Within DFT-r2SCAN, a-Ta0.5Al0.5 (remark: a learned potential made the glass; some cells are partly ordered; not converged) is found to have a Seebeck coefficient S at 300 K of 0.2 μV K⁻¹.

Within DFT-r2SCAN, a-Al16Cu23Mo61 (remark: a learned potential made the glass; some cells are partly ordered; not converged) is found to have a Seebeck coefficient S at 300 K of 3.4 μV K⁻¹.

a-Si38Ta62 was studied in DFT-r2SCAN (remark: a learned potential made the glass; not converged), where its Seebeck coefficient S at 300 K equals -2.5 μV K⁻¹.

a-Mo6Si29Ti20Zr45 was studied in DFT-r2SCAN (remark: a learned potential made the glass; not converged), where its Seebeck coefficient S at 300 K equals 2.2 μV K⁻¹.

amorphous Ta77N23 was studied in DFT-r2SCAN (remark: a learned potential made the glass; some cells are partly ordered; not converged), where its Seebeck coefficient S at 300 K equals 3.6 μV K⁻¹.

a-Al19B31Zr50 was studied in DFT-r2SCAN (remark: a learned potential made the glass; not converged), where its Seebeck coefficient S at 300 K equals 0.9 μV K⁻¹.

Within DFT-r2SCAN, non-crystalline N28P5W67 (remark: a learned potential made the glass; not converged) is found to have a Seebeck coefficient S at 300 K of -2.1 μV K⁻¹.

Within DFT-r2SCAN, a-B27Ta15W58 (remark: a learned potential made the glass; not converged) is found to have a Seebeck coefficient S at 300 K of -3.4 μV K⁻¹.

Within DFT-r2SCAN, a-Mg0.7Zn0.3 (remark: a learned potential made the glass; some cells are partly ordered; not converged) is found to have a Seebeck coefficient S at 300 K of -0.3 μV K⁻¹.

a-Mo45W55 was studied in DFT-r2SCAN (remark: a learned potential made the glass; some cells are partly ordered; not converged), where its Seebeck coefficient S at 300 K equals 2.0 μV K⁻¹.

Within DFT-r2SCAN, non-crystalline Cu14Ni45P23Si18 (remark: a learned potential made the glass; not converged) is found to have a Seebeck coefficient S at 300 K of -0.4 μV K⁻¹.

amorphous Mo59Ta29Ni12 was studied in DFT-r2SCAN (remark: a learned potential made the glass; some cells are partly ordered; not converged), where its Seebeck coefficient S at 300 K equals 2.0 μV K⁻¹.

Within DFT-r2SCAN, a-Ni46Ti54 (remark: a learned potential made the glass; some cells are partly ordered; not converged) is found to have a Seebeck coefficient S at 300 K of 1.9 μV K⁻¹.

a-Ni67Zr33 was studied in DFT-r2SCAN (remark: a learned potential made the glass; some cells are partly ordered; not converged), where its Seebeck coefficient S at 300 K equals 0.1 μV K⁻¹.

Within DFT-r2SCAN, a-Cu43W57 (remark: a learned potential made the glass; the alloy has partly unmixed; some cells are partly ordered; not converged) is found to have a Seebeck coefficient S at 300 K of 2.5 μV K⁻¹.

Within DFT-r2SCAN, a-P15Pt35Zr50 (remark: a learned potential made the glass; not converged) is found to have a Seebeck coefficient S at 300 K of 1.8 μV K⁻¹.

a-Si33W67 was studied in DFT-r2SCAN (remark: a learned potential made the glass; not converged), where its Seebeck coefficient S at 300 K equals -1.9 μV K⁻¹.

a-B8Ni7Si23Ta62 was studied in DFT-r2SCAN (remark: a learned potential made the glass; not converged), where its Seebeck coefficient S at 300 K equals -0.3 μV K⁻¹.

amorphous Ni50B25W17Ta8 was studied in DFT-r2SCAN (remark: a learned potential made the glass; not converged), where its Seebeck coefficient S at 300 K equals 0.1 μV K⁻¹.

Within DFT-r2SCAN, a-Y49Zr51 (remark: a learned potential made the glass; some cells are partly ordered; not converged) is found to have a Seebeck coefficient S at 300 K of 2.7 μV K⁻¹.

Within DFT-r2SCAN, amorphous Ca70Zr20Mg10 (remark: a learned potential made the glass; the alloy has partly unmixed; not converged) is found to have a Seebeck coefficient S at 300 K of 3.9 μV K⁻¹.

a-Pd0.8Si0.2 was studied in DFT-r2SCAN (remark: a learned potential made the glass; not converged), where its Seebeck coefficient S at 300 K equals 1.1 μV K⁻¹.

amorphous Ni50Ti28N22 was studied in DFT-r2SCAN (remark: a learned potential made the glass; the alloy has partly unmixed; some cells are partly ordered; not converged), where its Seebeck coefficient S at 300 K equals -1.5 μV K⁻¹.

Within DFT-r2SCAN, amorphous Zr54Ti24Ni22 (remark: a learned potential made the glass; not converged) is found to have a Seebeck coefficient S at 300 K of 1.5 μV K⁻¹.